| Compound | Symmetry | Case | Method | Remark | Result |
|---|---|---|---|---|---|
| HgZnTe2 | P3m1 | - | rev-vdW-DF2 | - | formation energy -0.22 eV per atom |
| Cu2AuBi | F-43m | - | PET-MAD-S 1.6 (machine-learned potential) | without LO-TO splitting | highest zone-center phonon 97 cm⁻¹ |
| Pb3Se2Te | C2/m | Immm-type ordering | r2SCAN meta-GGA | - | energy relative to the C2/c order 1.405 meV/atom |
| Co2Ni3Si10 | Immm | -1.5% uniaxial strain parallel to [100] | DFT (PBEsol) | doubtful: the average over energy may be far from the value at the Fermi level itself, and can even change the other way | density of states within about 0.4 eV of the Fermi level 0.166 states/eV per atom |